First-principles data

Task: estimate the r2SCAN+rVV10 result for orthorhombic potassium scandium oxide KSc3O5 (Pnma).
Answer: shear modulus 53 GPa and Young's modulus 133 GPa

Q: What does r2SCAN+rVV10 give for tetragonal cadmium titanium selenide Cd14TiSe16 (P-42_1m)?
A: The shear modulus is 13 GPa and the Young's modulus is 37 GPa.

Q: What does r2SCAN+rVV10 give for triclinic Ga2Cs3BTe2S4 (P-1)?
A: The shear modulus is 5 GPa and the Young's modulus is 14 GPa.

Task: estimate the r2SCAN result for tetragonal intermetallic Ti7Ta5Pd16 (P4/mmm).
Answer: shear modulus 36 GPa and Young's modulus 101 GPa

Q: What does r2SCAN+rVV10 give for NaHTeOF6 (P1)?
A: The shear modulus is 8 GPa and the Young's modulus is 20 GPa.

Q: What does r2SCAN give for orthorhombic barium strontium rhodium arsenide BaSrRh4As4 (Cmmm)?
A: The shear modulus is 35 GPa and the Young's modulus is 92 GPa.

Task: estimate the r2SCAN+rVV10 result for orthorhombic thallium silver cadmium telluride TlAgCdTe2 (Pnma).
Answer: shear modulus 13 GPa and Young's modulus 35 GPa

Task: estimate the r2SCAN result for Sc4Hf8Ta4C15 (P2/m).
Answer: shear modulus 177 GPa and Young's modulus 422 GPa

Task: estimate the r2SCAN result for rhombohedral sodium bismuth niobium oxide Na7Bi2Nb5O21 (R3).
Answer: shear modulus 68 GPa and Young's modulus 172 GPa

Task: estimate the r2SCAN result for Lu2MgPd2 (P4/mbm).
Answer: shear modulus 25 GPa and Young's modulus 69 GPa

Q: What does r2SCAN+rVV10 give for orthorhombic Al4Ge3Sb4SiO24 (Pmm2)?
A: The shear modulus is 143 GPa and the Young's modulus is 358 GPa.

Task: estimate the r2SCAN result for triclinic tantalum silicide Ta49Si15 (P1).
Answer: shear modulus 88 GPa and Young's modulus 232 GPa

Q: What does r2SCAN give for Er8Os5Cu3 (Pm-3m)?
A: The shear modulus is 58 GPa and the Young's modulus is 151 GPa.

Q: What does r2SCAN give for orthorhombic intermetallic Y3Ir3Al (Cmcm)?
A: The shear modulus is 37 GPa and the Young's modulus is 100 GPa.

Task: estimate the r2SCAN+rVV10 result for trigonal strontium bismuth oxide SrBi2O6 (P-31m).
Answer: shear modulus 39 GPa and Young's modulus 101 GPa

Q: What does r2SCAN give for Co5As (P4/mmm)?
A: The shear modulus is 40 GPa and the Young's modulus is 110 GPa.